First-principles data

r2SCAN-D4//ωB97X-D3(BJ) run on gas-phase dissociation ScEt2(OH) → ScEt2 + OH (remark: not checked against measurements) finished: bond dissociation energy D_0 = 5.61 eV
B2GP-PLYP-D3(BJ)//ωB97X-D3(BJ) run on the gas-phase dissociation MgCl(NEtMe) → Mg(NEtMe) + Cl (remark: not checked against measurements) finished: bond dissociation energy D_0 = 4.81 eV
r2SCAN-D4//ωB97X-D3(BJ) run on gas-phase dissociation YH(tBu)2 → Y(tBu)2 + H (remark: not checked against measurements) finished: bond dissociation energy D_0 = 2.93 eV
B2GP-PLYP-D3(BJ)//ωB97X-D3(BJ) run on gas-phase dissociation Hf(OMe)4(NMe3) → Hf(OMe)4 + NMe3 (remark: not checked against measurements) finished: bond dissociation energy D_0 = 0.85 eV
r2SCAN-D4//ωB97X-D3(BJ) run on gas-phase dissociation Te(OH)(OtBu) → Te(OtBu) + OH (remark: not checked against measurements) finished: bond dissociation energy D_0 = 2.77 eV
B2GP-PLYP-D3(BJ)//ωB97X-D3(BJ) run on gas-phase dissociation WCl5(NMe3) → WCl5 + NMe3 (remark: not checked against measurements) finished: bond dissociation energy D_0 = 1.22 eV
CCSD(T)//ωB97X-D3(BJ) run on gas-phase dissociation ScEt2(NH2) → ScEt(NH2) + C2H5 (remark: not checked against measurements) finished: bond dissociation energy D_0 = 2.98 eV
B2GP-PLYP-D3(BJ)//ωB97X-D3(BJ) run on gas-phase dissociation Mo(CO)5(SMe2) → Mo(CO)4(SMe2) + CO (remark: not checked against measurements) finished: bond dissociation energy D_0 = 1.64 eV
ωB97M-V//ωB97X-D3(BJ) run on gas-phase dissociation Mn(EtCp)(OH) → Mn(EtCp) + OH (remark: not checked against measurements) finished: bond dissociation energy D_0 = 4.29 eV
PBE0-D3(BJ)//ωB97X-D3(BJ) run on gas-phase dissociation AsMe2(NHtBu) → AsMe(NHtBu) + CH3 (remark: not checked against measurements) finished: bond dissociation energy D_0 = 2.53 eV
CCSD(T)//ωB97X-D3(BJ) run on vapor-phase elimination of atomic H from PH2(NiPr2) to give PH(NiPr2) (remark: not checked against measurements) finished: bond dissociation energy D_0 = 3.07 eV
B2GP-PLYP-D3(BJ)//ωB97X-D3(BJ) run on gas-phase dissociation SbH(iPr)2 → Sb(iPr)2 + H (remark: not checked against measurements) finished: bond dissociation energy D_0 = 2.75 eV
ωB97M-V//ωB97X-D3(BJ) run on the gas-phase dissociation MnCp(CO)(OH2) → Mn(CO)(OH2) + Cp (remark: not checked against measurements; a ground state's spin is unsure; spin-contaminated) finished: bond dissociation energy D_0 = 3.36 eV
PBE0-D3(BJ)//ωB97X-D3(BJ) run on gas-phase dissociation Mo(vtms)(CO)5 → Mo(CO)5 + SiMe3(vinyl), vtms: vinyltrimethylsilane (remark: not checked against measurements) finished: bond dissociation energy D_0 = 1.25 eV
CCSD(T)//ωB97X-D3(BJ) run on vapor-phase elimination of atomic Cl from Ta(SiH3)Cl4 to give Ta(SiH3)Cl3 (remark: not checked against measurements) finished: bond dissociation energy D_0 = 3.85 eV
B2GP-PLYP-D3(BJ)//ωB97X-D3(BJ) run on isolated-molecule dissociation GaCl2(hmds) → GaCl2 + hmds, hmds: bis(trimethylsilyl)amido (remark: not checked against measurements) finished: bond dissociation energy D_0 = 4.13 eV
ωB97M-V//ωB97X-D3(BJ) run on the gas-phase dissociation NbCl4(OSiMe3) → NbCl3(OSiMe3) + Cl (remark: not checked against measurements) finished: bond dissociation energy D_0 = 3.07 eV
PBE0-D3(BJ)//ωB97X-D3(BJ) run on the gas-phase dissociation NiMe2(cod) → NiMe(cod) + CH3, cod: 1,5-cyclooctadiene (remark: not checked against measurements) finished: bond dissociation energy D_0 = 1.65 eV
PBE0-D3(BJ)//ωB97X-D3(BJ) run on gas-phase dissociation PdCp2 → PdCp + Cp (remark: not checked against measurements; a ground state's spin is unsure; a structure keeps a stray imaginary mode) finished: bond dissociation energy D_0 = 2.49 eV
PBE0-D3(BJ)//ωB97X-D3(BJ) run on unimolecular gas-phase decomposition of VCl3(NiPr2) to VCl3 + NiPr2 (remark: not checked against measurements) finished: bond dissociation energy D_0 = 2.75 eV
ωB97M-V//ωB97X-D3(BJ) run on gas-phase reaction Ru(CO)4(C5H5N) → Ru(CO)4 + C5H5N, py: pyridine (remark: not checked against measurements) finished: bond dissociation energy D_0 = 1.03 eV
r2SCAN-D4//ωB97X-D3(BJ) run on gas-phase reaction Pt(CO)2(C5H5N) → Pt(CO)2 + C5H5N, py: pyridine (remark: not checked against measurements) finished: bond dissociation energy D_0 = 0.78 eV
r2SCAN-D4//ωB97X-D3(BJ) run on isolated-molecule dissociation PH2(hmds) → PH2 + hmds, hmds: bis(trimethylsilyl)amido (remark: not checked against measurements) finished: bond dissociation energy D_0 = 3.06 eV
r2SCAN-D4//ωB97X-D3(BJ) run on gas-phase dissociation Cu(dmae)2 → Cu(dmae) + dmae, dmae: 2-dimethylaminoethoxo (remark: not checked against measurements) finished: bond dissociation energy D_0 = 3.76 eV